roquesite (copper indium sulfide), Ca dopant on a Cu site (Ca$_\text{Cu}$), 1 in 8
functional: DFT-HSE06
calculated largest gap near E$_F$: 1.056 eV
calculated HOMO-LUMO energy gap ΔE$_{HL}$: 0.000 eV
observed: undoped CuInS2 (chalcopyrite, I-42d): band gap 1.5 eV

CdMgP$_4$Si$_2$ in I$\bar{4}$, no. 82, Hg dopant on a Cd site (Hg$_\text{Cd}$), 1 in 4
functional: mBJ
calculated largest gap near E$_F$: 2.159 eV
calculated HOMO-LUMO energy gap ΔE$_{HL}$: 2.159 eV